At the r²SCAN level, PdRb₂P₂ [Cmcm] shows a ΔEf of -0.63 eV atom⁻¹. At the HSE level, ZrCaRbF₇ [Cmcm] shows a calculated band-gap energy of 8.45 eV. At the r²SCAN, with independent particles level, Ti₂HfN₄ [Cmcm] shows an extinction coefficient k of the film at 193 nm of 1.85 and a thin-film refractive index (n) at λ = 193 nm of 2.49. According to AMSET without the carriers' screening of phonons (r²SCAN's bands fitted to HSE06's, with spin-orbit coupling), chalcopyrite CuGaTe2 [I-42d] has a S (AMSET, ne = 10¹⁹ cm⁻³, T = 900 K) of -343 μV K⁻¹, an inverse electron lifetime due to polar phonons in the impurity-free crystal at 900 K of 41.8 per ps, a ratio of POP to total scattering rate for electrons in the pristine crystal at T = 900 K of 69 % and an electrical conductivity σ calculated with AMSET for 10¹⁹ cm⁻³ electron doping at 900 K of 113 S/cm. According to r²SCAN, the (130) surface of YGe3 [Cmcm] has a work function of 4.02 eV. At the r²SCAN+rVV10 level, the (001) surface of SrRhAl4 [Pmma] shows a γ_surf of 1.06 J/m². At the r²SCAN+rVV10 level, the Ni₂MgTb₂ (210) surface [P4/mbm] (non-spin-polarized) shows a γ_surf of 1.44 J/m². According to r²SCAN, the orthorhombic BaCl₂ (100) surface has a γ_surf of 0.31 J/m². According to r²SCAN+rVV10, CdSnSbAs [Cc] has a luminous transmittance in daylight (200 nm film) of 0.00 %, a −ε′/ε″ (555 nm) of 0.00, a reflectance R at λ = 555 nm of 36 % and a reflectivity difference ΔR between polarisations at λ = 555 nm of 3 points. According to r²SCAN, the FeNb₂B₂ (310) surface [P4/mbm] has a γ_surf of 3.23 J/m². At the Boltzmann equation in PBEsol level, BaGa2SiS6 [P1] (temperature: 300, grain: 20) shows an average lattice thermal conductivity at 300 K from the Boltzmann transport equation (PBEsol) of 1.00 W m⁻¹ K⁻¹, a smallest principal value of the PBEsol BTE lattice thermal conductivity tensor at 300 K of 0.91 W m⁻¹ K⁻¹, a lattice thermal conductivity anisotropy κ_max/κ_min at 300 K (PBEsol, BTE) of 1.22, an average phonon linewidth-to-frequency ratio at 300 K from the Boltzmann transport equation with PBEsol of 2.59 %, a coherence fraction κC/κL at 300 K (PBEsol, BTE) of 11.58 % and a directionally averaged κL at 300 K for 20 nm grains from the PBEsol phonon BTE of 0.592 W m⁻¹ K⁻¹. At the r²SCAN level, ReZrSi [P-62m] shows an electrical resistivity due to phonon scattering at 300 K in the direction of highest conductivity, calculated with r²SCAN of 26.65 μΩ-cm. According to r²SCAN, CrCa₃N₃ [Cmcm] has a maximum atomic magnetic moment μ_max of 0.71 Bohr magnetons, a μ_0M_s of 0.00 T and an energy change from FM to the most stable non-FM ordering of -23 meV per magnetic atom. According to derived from AMSET without the carriers' screening of phonons (r²SCAN's bands fitted to HSE06's, with spin-orbit coupling), and from the phonons' Boltzmann equation (r²SCAN), TaZn₂N₃ [Cmc2₁] has a ZT_max (n-type, T = 900 K, κph scaled from 300 K) of 0.0886. According to Meep, on r²SCAN, GaCdTb [P-62m] has a wire-grid extinction ratio (ER) at λ = 248 nm of 22.9 dB and a wire-grid polarizer transmittance at 248 nm of 46 %. At the GW (G0W0@r²SCAN) level, TaLiTeO₆ [R3] (start: r²SCAN) shows a calculated band-gap energy of 4.88 eV. At the AMSET (r²SCAN's bands fitted to HSE06's, with spin-orbit coupling) level, Sc₄C₃ [I-43d] (temperature: 300, bands: hse06, carriers: electrons, doping: 19) shows a μe (AMSET, 300 K) of 244 cm² V⁻¹ s⁻¹, an electron mobility μe at 300 K along the second-highest-mobility axis (AMSET) of 244 cm² V⁻¹ s⁻¹, a ratio of POP to total scattering rate for electrons in the pristine crystal at T = 300 K of 87 %, an inverse electron lifetime due to polar phonons in the impurity-free crystal at 300 K of 16.1 per ps, an electron mobility at n = 10¹⁹ cm⁻³ and 300 K (AMSET) of 227 cm² V⁻¹ s⁻¹ and an electrical conductivity σ calculated with AMSET for 10¹⁹ cm⁻³ electron doping at 300 K of 364 S/cm. According to Boltzmann equation in PET-MAD, on a structure that the potential relaxed and DFT didn't, Ga₂ZnTe₄ [I-4] (temperature: 300) has an average lattice thermal conductivity at 300 K from the Boltzmann transport equation with a machine-learned potential of 6.22 W m⁻¹ K⁻¹, a MLIP-BTE lattice thermal conductivity κL in the best-conducting direction at 300 K of 6.83 W m⁻¹ K⁻¹, a lowest principal lattice thermal conductivity (LTC) at 300 K from a phonon BTE calculation with a machine learning potential (MLP) of 5.91 W m⁻¹ K⁻¹, a lattice thermal conductivity anisotropy ratio κ_max/κ_min at 300 K (BTE, machine-learned potential) of 1.16, a MLIP-BTE average κ_lat at 300 K with no isotope scattering of 6.40 W m⁻¹ K⁻¹ and a MLIP-predicted mean relative line width of the phonon modes at 300 K from the Peierls-Boltzmann equation of 0.80 %. According to r²SCAN, NbO₅As [P4/nmm] has a bulk modulus of 101 GPa. According to r²SCAN+rVV10, Zn₉Ni₄La₁₁ [Cmmm] has a volumetric mass density of 6.92 g/cm³, an E_hull (compound itself excluded from the hull) of -5 meV atom⁻¹, a cohesive energy (E_coh) of 3.71 eV atom⁻¹ and a D(EF) of 0.73 per eV per atom. According to r²SCAN+rVV10, HfIr2 [I41/amd] has a ΔEf of -0.92 eV atom⁻¹. According to HSE, AlNdCaO₄ [Cmcm] (remark: 4f levels left out) has a calculated direct band gap of 4.69 eV. In the lab, BaSO4 (Pnma) shows a density of 4.4 g/cm³ (barite, from specific gravity) and a cohesive energy of 5.06 eV per atom (298 K, enthalpy of atomisation at 298.15 K). At the r²SCAN level, BaSO₄ [Pnma] shows a volumetric mass density of 4.45 g/cm³, an E_hull (compound itself excluded from the hull) of -156 meV atom⁻¹ and a cohesive energy (E_coh) of 5.15 eV atom⁻¹. At the r²SCAN level, the HfLa₆O₁₂ (31-42) surface [R-3] shows a γ_surf of 0.72 J/m².